We ran the RPA on formation and cohesion (on r2SCAN's orbitals) on the copper mercury fluoride CuHgF₇ (space group C2/c, monoclinic) and found that its compound formation energy from RPA total energies is -1.00 eV atom⁻¹ and its RPA cohesive energy is 1.97 eV atom⁻¹. We ran HSE06 on MgTeO3 (space group P-31c) and found that its calculated band gap is 4.48 eV.